{"formula": "Hf2Te3S3", "case": "Zr_Hf (10-fold site) in a sheet, biaxial strain ε_∥ = +1%, Zr doping level 8.33%", "xc": "r2SCAN+D3(BJ)-ATM", "workfunction [eV]": 4.83}
{"formula": "NiO", "sg": "Fm-3m", "case": "(001) surface, 4.1 Å film", "xc": "PBE", "remark": "not the ground state", "workfunction [eV]": 4.09, "expt.": "NiO (Fm-3m): work function = 6.3 eV (photoemission spectroscopy)"}
{"formula": "Mg4SiGe", "sg": "P4/mmm, #123", "xc": "PBE", "bulk modulus [GPa]": 53}
{"formula": "Ga2AlN3", "sg": "P3m1, #156", "case": "(11-20) slab, 9.5 Å thick", "xc": "PBEsol", "average nearest-neighbour interatomic distance [Å]": 1.877, "film thickness t from the outermost nuclear positions [Å]": 8.040, "minimum nearest-neighbour distance [Å]": 1.795}
{"formula": "MgZnO2", "sg": "R-3m, #166", "case": "(11-20) slab, 6.1 Å thick", "xc": "PBE", "IP [eV]": 4.93}
{"formula": "In3GaO6", "sg": "R3, #146", "case": "neutral V_In (site 1 of 3), periodic cell with 40 atoms", "xc": "PBE", "mean outward displacement of first-shell atoms from the defect site [Å]": 0.163, "maximum atomic displacement in the host lattice [Å]": 0.215}
{"formula": "AlHf2VO8", "sg": "I-4, #82", "case": "neutral Vac_Hf (site 1 of 2), 24-atom cell, chemical potentials of the pure elements", "xc": "PBE", "formation enthalpy [eV]": 15.62}
{"formula": "Cd5S2SeTe2", "sg": "R3m", "xc": "Stillinger-Weber (force field)", "atomic volume [Å³/atom]": 28.8}